rhombohedral B$_{2}$MgO$_{6}$Zr [R-3] | r2SCAN | mean Mg on-site force constant: 138 N/m | mean Zr on-site force constant: 337 N/m | mean B on-site force constant: 613 N/m | mean O on-site force constant: 331 N/m
monoclinic BiO$_{7}$Sr$_{4}$ [P2$_{1}$] | r2SCAN | E$_{hull}$: 52 meV atom⁻¹ | energy of cohesion: 4.78 eV atom⁻¹ | calculated density: 5.75 g/cm³ | E$_{form}$ (SOC): -2.302 eV atom⁻¹
hexagonal Tb₃CuSiS₇ [P6₃] | r2SCAN | vibrational free energy F$_{vib}$ at T = 50 K: 41 meV atom⁻¹ | vibrational free energy F$_{vib}$ at T = 100 K: 38 meV atom⁻¹ | vibrational free energy F$_{vib}$ at T = 200 K: 22 meV atom⁻¹ | vibrational free energy F$_{vib}$ at T = 298 K: -4 meV atom⁻¹ | vibrational free energy F$_{vib}$ at T = 600 K: -124 meV atom⁻¹ | vibrational free energy F$_{vib}$ at T = 1000 K: -341 meV atom⁻¹
karrooite (magnesium dititanate) | r2SCAN | frequency of the strongest Raman-active phonon: 155 cm⁻¹ | area percentage of the strongest Raman peak: 22 | Raman efficiency dS/dΩ of the most intense line: 650 ×10⁻⁹ per cm per sr | spectrally integrated Raman efficiency (all bands): 2900 ×10⁻⁹ per cm per sr | average electronic permittivity ε$_{el}$: 4.70